FeZr$_{10}$Sb$_{5}$ (space group #5), neutral Zr vacancy (VZr) (15-fold site), 32-atom supercell, elemental reference states by GGA-PBEsol -> E$_{f}$ 2.4 eV
K$_{2}$SiAs$_{2}$ (space group #72), neutral Si vacancy (VSi), 30-atom supercell, elemental reference states by DFT-LDA (remark: doubtful: it includes the strain energy of another functional's geometry) -> E$_{f}$ 2.9 eV